Calculated properties

AlPO4 (#115) by DFT (r2SCAN) → modulus of rigidity 76 GPa, Young's modulus E 191 GPa; vs observed: AlPO4 (berlinite, P3121): shear modulus 33 GPa (298 K, isotropic average, constant electric field)
Ta5Ti5N8 (#194) by DFT (r2SCAN) → modulus of rigidity 159 GPa, Young's modulus E 405 GPa
FeHgCuS3 (#5) by DFT (r2SCAN) → modulus of rigidity 20 GPa, Young's modulus E 56 GPa
KSbTeO6 (#149) by r²SCAN+rVV10 → modulus of rigidity 31.8 GPa, Young's modulus E 81.5 GPa